Calculated properties

Calculations on fcc Ir [Fm-3m] (+3% biaxial strain in the (001) plane) with LDA yield a ρ<sub>0λ</sub> within the basal plane of 3.564 10⁻¹⁶ Ω m², a ρ × λ parallel to the c axis of 4.061 10⁻¹⁶ Ω m², a ΔE vs. the undeformed cell of 49.55 meV atom⁻¹ and an average in-plane stress (σ<sub>xx</sub> + σ<sub>yy</sub>)/2 (tensile > 0) of 18.38 GPa.